Calculations on UAgSn (space group P63/mmc) with SevenNet-l3i5 (machine-learned potential) yield a formation enthalpy of 0.0 eV atom⁻¹.